Simulation summary

We ran HSE on interstitial C in α-quartz SiO2 (P3221) (charge -1, spin 1/2, about C1 symmetry, nucleus: O with 2 Si at 1.60 to 1.63 Å, 2.83 Å from the atom with the most spin) and found that its p-projected spin magnetization within the atom's PAW sphere is 0.008 electrons.
We ran HSE on Cu on Al's site in α-Al2O3 (R-3c) (charge +1, spin 1/2, about C1 symmetry, nucleus: O with 3 Al at 1.87 to 1.99 Å and 1 Cu at 1.96 Å, 1.96 Å from the atom with the most spin) and found that its p-projected spin magnetization within the atom's PAW sphere is 0.102 electrons.
We ran HSE on Cu on Hf's site in monoclinic HfO2 (P21/c) (charge 0, spin 1/2, about C1 symmetry, nucleus: O with 1 Cu at 1.86 Å and 2 Hf at 2.13 to 2.17 Å, 2.77 Å from the atom with the most spin) (remark: a lower, rearranged state exists) and found that its p-projected spin magnetization within the atom's PAW sphere is 0.022 electrons.